compound  system  functional  remark  log10 of the Eyring rate per bond in s⁻¹ (80 °C, in pure water)  log10 of the Eyring rate per bond in s⁻¹ (160 °C, in pure water)
aqueous cleavage of the Al-O bond of [AlF2(H2O)3-OH2]⁺ by water  3 extra explicit H2O, pure water, water-exchange reaction  ωB97M-V/C-PCM//B3LYP-D4  this method missed its lab check; the change with temperature is unreliable; ωB97M-V's barriers on metals are below measured ones  7.1  6.5